{"formula": "Nb3AsP2", "sg": "Cm", "case": "Cm site ordering, fraction of unlike pairs = 25%", "xc": "PET-MAD-S 1.6 (machine-learned potential)", "shear modulus (Hill average) [GPa]": 97.39, "Young's modulus (Hill average) [GPa]": 244.1, "Poisson's ratio (Hill average)": 0.253, "longitudinal speed of sound in a polycrystal [km/s]": 6.501, "transverse speed of sound in a polycrystal [km/s]": 3.737, "elastic Debye temperature [K]": 485.4}